Computed values

Q: What does DFT (r2SCAN) give for V3GeN in Cmcm, #63?
A: The mean atomic volume is 12 Å³ per atom.

Task: estimate the DFT-LDA result for Zr6Pt16Si7 in Fm-3m (compare: mixture).
Answer: LDA equilibrium volume 15.26 Å³ per atom and LDA-calculated formation enthalpy ΔHf at 0 K -1.022 eV per atom

Q: What does DFT (r2SCAN) give for Gd2Tl3K5O10 in R-3m, #166?
A: The maximum on-site magnetic moment is 6.86 μ_B, the magnetization is 0.00 T and the energy gain of the FM state over the most stable alternative spin configuration is -4 meV per magnetic atom.

Q: What does r2SCAN+rVV10 give for BaCuVSe4 in I-4?
A: The mean atomic volume is 25 Å³ per atom.

Q: What does DFT (r2SCAN) give for ZnCdNCl in P3m1, #156?
A: The formation energy is -0.2 eV per atom.

Q: What does DFT (r2SCAN) give for HfZrAs4 in P21/m?
A: The magnetization M is 0.0 Bohr magnetons per atom.

Q: What does r2SCAN+rVV10 give for BiCaLi in P6_3mc, #186?
A: The magnetization M is 0.0 Bohr magnetons per atom.

Task: estimate the DFT (r2SCAN) result for RbAuTe in Pmma.
Answer: formation energy -0.8 eV per atom

Q: What does r2SCAN+rVV10 give for Ac3Rb2AsS4 in R-3m, #166?
A: The mean atomic volume is 33 Å³ per atom.

Q: What does DFT (PBE) give for HfOSe in P2_13, #198?
A: The crystal density is 9.12 g/cm3 and the cohesive energy is 6.39 eV per atom.

Task: estimate the optB86b-vdW result for BiYTe3 in R3m, #160.
Answer: magnetization M 0.0 Bohr magnetons per atom

Q: What does DFT (r2SCAN) give for NbSeBr in P-1, #2 (NM calculation)?
A: The crystal density is 5.46 g/cm3 and the cohesive energy is 4.50 eV per atom.